Simulation summary

GGA-PBEsol predicts that VNbO4 (Cmmm) (-2.4% uniaxial strain along [100]) has a volume of 10.6 Å³ per atom.

SevenNet-0+D3(BJ) (machine-learned potential) predicts that HfZrS4 (P2/m) ((100) plane strained biaxially by -2%) has a volume of 21.1 Å³ per atom.